1. C_Si–H complex near the interface between SiO$_{2}$ and the polar faces of 4H-SiC, 3.8 Å into the 4H-SiC from interface 2, the C face, (000-1), of 4H-SiC against SiO2: r²SCAN (remark: one site in one model; the passivant doesn't stay bonded at the defect; the same calculation in HSE06 missed its lab check) thermodynamic transition level ε(+1/0) relative to the 4H-SiC valence band maximum 1.04 eV, thermodynamic transition level ε(0/-1) relative to the 4H-SiC valence band maximum 2.32 eV